DFT results

Crystal	System	Functional	Remark	Result
reaction Ni(dmap)* + O* → Ni(CH3N(CH2)CH2CH(CH3)O)* + OH* on Ni(111)	dmap: 1-dimethylamino-2-propoxide	harmonic transition-state theory on r²SCAN+rVV10//rev-vdW-DF2	the same calculation in rev-vdW-DF2 missed its lab check on barriers	log10 k<sub>fwd</sub> (s⁻¹ per site, unit coverages) at 200 °C -0.8; log10 k<sub>fwd</sub> (s⁻¹ per site, unit coverages) at 300 °C 1.7; log10 k<sub>fwd</sub> (s⁻¹ per site, unit coverages) at 400 °C 3.4; common logarithm of the rate constant of the back reaction in s⁻¹ per site, at 300 °C and unit coverages 2.3
the reaction AlH(CH3)Cl* → AlH(CH3)* + Cl* on Al-terminated Al3Ti(110)	-	harmonic transition-state theory on optB88-vdW//rev-vdW-DF2	the same calculation in rev-vdW-DF2 missed its lab check on barriers	log10(k<sub>1</sub>/s⁻¹), forward step, T = 200 °C 10.5; log10(k<sub>1</sub>/s⁻¹), forward step, T = 300 °C 10.9; log10(k<sub>1</sub>/s⁻¹), forward step, T = 400 °C 11.2; common logarithm of the rate constant of the back reaction in s⁻¹ per site, at 300 °C and unit coverages 12.6; log10 of the reaction probability per gas-surface collision at 300 °C 0.0
decomposition of adsorbed Al(CH<sub>3</sub>)<sub>3</sub> to adsorbed Al(CH<sub>3</sub>)<sub>2</sub> and adsorbed CH<sub>3</sub> on Mo(110) with 5.3 preadsorbed Br atoms per nm²	cell cross-section 1.12 nm^2	harmonic transition-state theory on optB88-vdW//rev-vdW-DF2	the same calculation in rev-vdW-DF2 missed its lab check on clean surfaces' barriers; the layer rearranges into a higher form than its reference, and a lower one may exist; an adsorbed state may be short-lived; may be too fast, as any rise to the separated fragments isn't counted	log10(k<sub>1</sub>/s⁻¹), forward step, T = 200 °C 10.1; log10(k<sub>1</sub>/s⁻¹), forward step, T = 300 °C 10.5; log10(k<sub>1</sub>/s⁻¹), forward step, T = 400 °C 10.8
elementary step CH<sub>2</sub>CNCH<sub>2</sub>* → CH<sub>2</sub>NCCH* + H* at the Ni/Si-terminated (111) surface of NiSi	-	harmonic transition-state theory on r²SCAN+rVV10//rev-vdW-DF2	the same calculation in rev-vdW-DF2 missed its lab check on barriers; the surface itself rearranges	log10(k<sub>1</sub>/s⁻¹), forward step, T = 200 °C 4.7; log10(k<sub>1</sub>/s⁻¹), forward step, T = 300 °C 6.2; log10(k<sub>1</sub>/s⁻¹), forward step, T = 400 °C 7.2
the reaction Al(CH3CH(CH2)CH3)(CH2CHCH2)* → Al(CH3CH(CH2)CH3)* + CH2CHCH2* on Al/Ni-terminated NiAl(110)	-	harmonic transition-state theory on RPBE//rev-vdW-DF2	no saddle was found on the path	log10(k<sub>1</sub>/s⁻¹), forward step, T = 200 °C 8.7; log10(k<sub>1</sub>/s⁻¹), forward step, T = 300 °C 9.5; log10(k<sub>1</sub>/s⁻¹), forward step, T = 400 °C 10.0; common logarithm of the rate constant of the back reaction in s⁻¹ per site, at 300 °C and unit coverages 9.6
the reaction Ru(acac)2* + H* → Ru(acac)* + Hacac* on Al-terminated RuAl(100)	Hacac: acetylacetone (enol), acac: acetylacetonate	harmonic transition-state theory on r²SCAN+rVV10//rev-vdW-DF2	the same calculation in rev-vdW-DF2 missed its lab check on barriers; only an estimate, as no saddle converged	log10 k<sub>fwd</sub> (s⁻¹ per site, unit coverages) at 200 °C -11.2; log10 k<sub>fwd</sub> (s⁻¹ per site, unit coverages) at 300 °C -7.0; log10 k<sub>fwd</sub> (s⁻¹ per site, unit coverages) at 400 °C -4.1; common logarithm of the rate constant of the back reaction in s⁻¹ per site, at 300 °C and unit coverages -0.5
surface decomposition of CNH<sub>2</sub>* to CNH* + H* on the Al termination of θ-CuAl<sub>2</sub>(001)	-	harmonic transition-state theory on RPBE//rev-vdW-DF2	-	log10(k<sub>1</sub>/s⁻¹), forward step, T = 200 °C 0.7; log10(k<sub>1</sub>/s⁻¹), forward step, T = 300 °C 2.9; log10(k<sub>1</sub>/s⁻¹), forward step, T = 400 °C 4.4; common logarithm of the rate constant of the back reaction in s⁻¹ per site, at 300 °C and unit coverages 3.1
reaction Al(hfac)* → Al* + hfac* on Ir(111)	hfac: hexafluoroacetylacetonate	harmonic transition-state theory on optB88-vdW//rev-vdW-DF2	the same calculation in rev-vdW-DF2 missed its lab check on barriers	log10(k<sub>1</sub>/s⁻¹), forward step, T = 200 °C -4.1; log10(k<sub>1</sub>/s⁻¹), forward step, T = 300 °C -1.2; log10(k<sub>1</sub>/s⁻¹), forward step, T = 400 °C 0.9; common logarithm of the rate constant of the back reaction in s⁻¹ per site, at 300 °C and unit coverages 11.0
the reaction CH3CH2CH* → CH3CH2C* + H* on Si-terminated C49-TiSi2(021) (axes a < c < b)	-	harmonic transition-state theory on optB88-vdW//rev-vdW-DF2	the same calculation in rev-vdW-DF2 missed its lab check on barriers	log10(k<sub>1</sub>/s⁻¹), forward step, T = 200 °C 6.6; log10(k<sub>1</sub>/s⁻¹), forward step, T = 300 °C 7.7; log10(k<sub>1</sub>/s⁻¹), forward step, T = 400 °C 8.5; common logarithm of the rate constant of the back reaction in s⁻¹ per site, at 300 °C and unit coverages 4.5
reaction RuCp2* → Ru(cyclo[CCHCHCHCH])(Cp)* + H* on Ru/Si-terminated CsCl-type RuSi(110)	-	harmonic transition-state theory on rev-vdW-DF2	this method missed its lab check on barriers; the barrier may be too low, as DFT didn't follow the whole path	log10(k<sub>1</sub>/s⁻¹), forward step, T = 200 °C 9.9; log10(k<sub>1</sub>/s⁻¹), forward step, T = 300 °C 10.3; log10(k<sub>1</sub>/s⁻¹), forward step, T = 400 °C 10.6; common logarithm of the rate constant of the back reaction in s⁻¹ per site, at 300 °C and unit coverages 1.0; log10 of the reaction probability per gas-surface collision at 300 °C -1.1
splitting of chemisorbed CH<sub>4</sub> into adsorbed CH<sub>3</sub> and a hydrogen adatom on Si-terminated NiSi<sub>2</sub>(111)	-	harmonic transition-state theory on rev-vdW-DF2	this method missed its lab check on barriers	log10(k<sub>1</sub>/s⁻¹), forward step, T = 200 °C -5.5; log10(k<sub>1</sub>/s⁻¹), forward step, T = 300 °C -2.8; log10(k<sub>1</sub>/s⁻¹), forward step, T = 400 °C -0.8; common logarithm of the rate constant of the back reaction in s⁻¹ per site, at 300 °C and unit coverages -3.9; log10 of the reaction probability per gas-surface collision at 300 °C -14.1
splitting of chemisorbed CH<sub>2</sub>C into adsorbed CHC and a hydrogen adatom on Si-terminated Mo<sub>3</sub>Si(110)	-	harmonic transition-state theory on RPBE//rev-vdW-DF2	-	log10(k<sub>1</sub>/s⁻¹), forward step, T = 200 °C 1.7; log10(k<sub>1</sub>/s⁻¹), forward step, T = 300 °C 3.6; log10(k<sub>1</sub>/s⁻¹), forward step, T = 400 °C 5.1; common logarithm of the rate constant of the back reaction in s⁻¹ per site, at 300 °C and unit coverages 10.1